Computed values

| Crystal | Space group | Functional | Remark | Volume [Å³/atom] |
|---|---|---|---|---|
| triclinic GaIn3Se3S | P1 | r²SCAN+D3(BJ) | - | 27.5 |
| monoclinic Al4Ag2La3 | C2/m | SevenNet-l3i5 (machine-learned potential) | - | 25.0 |
| CaCuBi | Pnma | SevenNet-0 (machine-learned potential) | - | 24.4 |
| LaRhP | P63/mmc | PBEsol | - | 20.0 |
| orthorhombic Ru4OsCrV6 | Immm | r²SCAN+rVV10 | - | 13.1 |
| monoclinic NbTa3Se3S3 | Pm | BEEF-vdW | - | 19.6 |
| orthorhombic nickel selenite | Pnma | HSE06 | not the ground state | 11.0 |
| monoclinic Pd2Ca2TeSeO12 | C2 | PBEsol | - | 12.5 |
| cubic HgBe3Se4 | P-43m | r2SCAN | - | 20.0 |
| triclinic GaIn3B4As6Sb2 | P1 | PBEsol | - | 20.5 |
| monoclinic TcMnHg2F12 | C2/m | rev-vdW-DF2 | doubtful: the cell isn't fully relaxed | 13.7 |
| K2Sn4SeS7 | P1 | r2SCAN | - | 30.3 |
| tetragonal Zn3Pt | I4/mmm | r2SCAN | - | 14.0 |
| tetragonal Ir3V2Mg | P4/mmm | PBEsol | - | 14.0 |
| tetragonal AgRaPoF | P4/nmm | PBEsol | - | 26.3 |
| Ca3Zn11 | Immm | SG4 | - | 17.8 |
| orthorhombic Cd8S3O2SeTe2 | Pmm2 | r2SCAN | - | 25.4 |
| tetragonal AlV8 | I4/mmm | r2SCAN | - | 13.6 |
| orthorhombic AgRbO2 | Pmmm | PBEsol | - | 17.1 |
| orthorhombic Al5AsTe2Se2 | Immm | r2SCAN | - | 21.9 |
| monoclinic W2GeSi3 | P2_1/m | r2SCAN | - | 13.8 |
| monoclinic BiInSe2 | Cm | MACE-MPA-0 (machine-learned potential) | - | 30.6 |
| orthorhombic PdBaS2 | Cmcm | AM05 | - | 25.4 |
| rhombohedral V2Te3 | R-3 | PBEsol | not the ground state | 22.9 |